We ran binary-encounter-Bethe (BEB) theory on Hartree-Fock orbitals with an ωB97M-V threshold on gaseous RuO4 (name: ruthenium tetroxide) (remark: not checked against measurements; its ionization threshold is unsure; Hartree-Fock's electronic state may differ from DFT's) and found that its total electron ionization (EI) cross-section maximum is 8.55 Å² and its electron energy at the peak of the ionisation cross section is 104 eV.
We ran binary-encounter-Bethe (BEB) theory on Hartree-Fock orbitals with an ωB97M-V threshold on gaseous IrH(CO)2 (name: dicarbonylhydridoiridium) (remark: not checked against measurements; Hartree-Fock's electronic state may differ from DFT's) and found that its total electron ionization (EI) cross-section maximum is 11.8 Å² and its electron energy at the peak of the ionisation cross section is 83 eV.